Simulation summary

compound; space group; theory; result
chalcopyrite CuGaTe2; I-42d; PBEsol+D3; mean atomic volume 26.8 Å³ per atom
Fe3Co4Ge2; P-3m1; PET-OMat-S (machine-learned potential); bulk modulus B 170 GPa